Calculated properties

Formula, Case, Theory, Remark, E_vac(with adsorbate) − E_vac(without adsorbate) [eV]
"hydroxylated α-Al2O3(1-102), with 4.1 terminal OH and 4.1 bridging OH per nm²", "adsorbed product of the step O-H* + SiMe3(NMe2) → O-SiMe3* + HNMe2, coverage 0.82 per nm²", r2SCAN on r2SCAN+rVV10 geometries, the product may have lower forms, 0.07
"dried amorphous SiO2, with strained, exposed Si and 1.4 free OH per nm²", "reacted acetone (inserted into a surface Si-O bond), coverage 0.69 per nm²", r2SCAN on r2SCAN+rVV10 geometries, "one small patch, and a learned potential made the glass; the surface is metastable, as it has a lower form; other products may be lower", -0.35
hydroxylated (001) face of monoclinic-phase HfO2 bearing 7.6 bridging OH groups per square nanometer, "reacted Hf(NMe2)4 (turned into C8H25HfN4 (with H from the slab, on Hf and O)), adsorbed at an areal density of 0.95/nm²", r2SCAN on r2SCAN+rVV10 geometries, other products may be lower, -0.91
a-InGaZnO4 (6.9 OH/nm²), "intact adsorbed AlCl3, adsorbed at an areal density of 0.86/nm²", r2SCAN on r2SCAN+rVV10 geometries, "one small patch, and a learned potential made the glass; the surface is metastable, as it has a lower form; a bond of the surface opens", 0.88
clean (100) surface of silicon with p(2×2) ordering of buckled dimers, "intact adsorbed HCHO, adsorbed at an areal density of 0.85/nm²", r2SCAN on r2SCAN+rVV10 geometries, -, -0.09
NH2/NH-terminated β-Si3N4(0001) with 6.0 NH2 nm⁻² and 6.0 NH nm⁻², "adsorbed product of the step N-H* + Ta(NMe2)5 → N-Ta(NMe2)4* + HNMe2, adsorbed at an areal density of 0.67/nm²", r2SCAN on r2SCAN+rVV10 geometries, the product may have lower forms, 0.21